HSE06 on r²SCAN geometries gives an O atom (bonded to 3 In and 1 Zn at 1.95 to 2.30 Å) in low-density amorphous structure of InGaZnO4 at 5.53 grams per cubic centimetre (melt-quench model no. 1, without defects) (remark: such values missed their lab check; a learned potential made the glass) a ¹⁷O C_Q of 3.14 MHz.